compound & space group & case & theory & remark & specific surface energy [J/m²] \\
\hline
LiLa$_{3}$SnTe$_{3}$ (110) surface & Cc & - & r2SCAN+rVV10 & - & 0.7 \\
LaNi$_{2}$Ru$_{3}$ (10$\bar{1}$1) surface & P6/mmm & - & r²SCAN & - & 2.0 \\
KNa3Li2Sb2 & R-3m & (0001) surface & r2SCAN+rVV10 & perhaps lowered by a distortion & 0.4 \\
W$_{35}$C$_{37}$ (11$\bar{2}$0) surface & P$\bar{6}$m2 & - & r²SCAN & - & 3.7 \\
BeAl$_{2}$SnN$_{4}$ (112) surface & I$\bar{4}$2m & - & r²SCAN & may be polar & 2.6 \\
ScPt$_{2}$Al (110) surface & Fm$\bar{3}$m & - & r²SCAN & - & 1.2 \\
Zr$_{2}$Fe$_{3}$Ni (0001) surface & P6$_{3}$/mmc & - & r²SCAN & - & 2.4 \\
MgV$_{2}$O$_{6}$ (20$\bar{1}$) surface & C2/m & - & r²SCAN & - & 0.5 \\
InSe (0001) surface & R$\bar{3}$m & - & r²SCAN & - & 0.0 \\
NaCu$_{2}$SbS$_{4}$ (102) surface & I$\bar{4}$ & - & r2SCAN+rVV10 & may be polar & 0.4 \\
LiTa$_{3}$Os$_{4}$ (113) surface & P4/mmm & - & r²SCAN & - & 3.2 \\
MoIrB & Pnma & (001) surface & r²SCAN & - & 2.9 \\
Mg$_{16}$Zn$_{16}$Te$_{31}$S (111) surface & Cmm2 & - & r²SCAN & - & 0.3 \\
Gd$_{8}$AgGa$_{7}$O$_{24}$ (10$\bar{1}$) surface & P2$_{1}$/m & - & r²SCAN & - & 1.4 \\
Th$_{2}$GeSe (101) surface & I4$_{1}$/amd & - & r2SCAN+rVV10 & - & 1.3 \\
Zn$_{5}$Ni$_{24}$VO$_{30}$ (111) surface & C2/m & - & r2SCAN+U & - & 1.5 \\